1. bare Co(0001), surface Co atom (bonded to 9 Co, and to Cl of the adsorbate; 0.1 Å above the adsorbate-free surface's top heavy atom; one of 5 alike) beside the adsorbed product of the step AlCl3 → AlCl2* + Cl*, coverage 1.19 per nm²: PBEsol ΔSCF on r2SCAN+rVV10 geometries (remark: its lab check passed, but had no case like this; its calibration, in a metal, may not carry over; the product may have lower forms; about the mean of a spin-split line) BE(Co 2p3/2) relative to the Fermi edge with single-line experimental calibration 778.12 eV
2. clean CoSi2(111) surface with Si–Co–Si trilayer termination, surface Co atom (bonded to 6 Si, and to Cl and W of the adsorbate; 0.5 Å below the adsorbate-free surface's top heavy atom) beside reacted WOCl4 (split into Cl2OW (on Co and Si), Cl (on Si) and Cl (on Co and Si)), adsorbate coverage of 0.91 per nm²: r2SCAN ΔSCF on r2SCAN+rVV10 geometries (remark: its lab check passed, but had no case like this; its calibration, in a metal, may not carry over; other products may be lower) BE(Co 2p3/2) relative to the Fermi edge with single-line experimental calibration 778.23 eV